| crystal | case | method | remark | Eem for hole capture at q = -1 (vertical, if radiative) [eV] |
|---|---|---|---|---|
| monoclinic HfO2 | pair made of a C atom occupying an O lattice site and a Si atom occupying a Hf lattice site, 4-fold Hf-coordinated O site, mean distance 2.20 Å, total magnetic moment 0 μB for q = 0 and 1 μB for q = -1 | HSE06 | it has rearranged away from the named sites; one charge is never the lowest (negative U); a lower electronic state was found; the host also self-traps holes; such energies were too low in their lab check | 1.28 |